Computed values

Bi1 Ca1 S4 Si1 (P4/nnc) was studied in DFT (r2SCAN), where its static dielectric constant equals 14.9.